DFT results

Calculations on tin at the zinc position (SnZn) in zinc-blende ZnO (1 in 16) with hybrid DFT (HSE06) yield a computed maximum bandgap in the neighbourhood of the Fermi energy of 1.694 eV and a computed HOMO-LUMO energy gap ΔEHL of 1.694 eV. As measured, undoped ZnO (zinc blende, F-43m) has a band gap of 3.27 eV.
With DFT (r2SCAN), we obtain for a neutral selenium vacancy (VSe) (site 3 of 4) in Cd3HgSe4 [Pm, No. 6] (32-atom cell) a computed maximum bandgap in the neighbourhood of the Fermi energy of 1.356 eV and a computed HOMO-LUMO energy gap ΔEHL of 1.356 eV.
With evGW0@r2SCAN, we obtain for zirconia [P42/nmc, No. 137] a computed maximum bandgap in the neighbourhood of the Fermi energy of 5.871 eV and a computed HOMO-LUMO energy gap ΔEHL of 5.871 eV. Experiment gives it a band gap of 5.8 eV (tetragonal).
With MS0, we obtain for a neutral sulfur vacancy (VS) (next to 3 Hf) in HfPt2S2Se4 [P3m1, No. 156] (36-atom cell) a computed maximum bandgap in the neighbourhood of the Fermi energy of 0.261 eV and a computed HOMO-LUMO energy gap ΔEHL of 0.103 eV.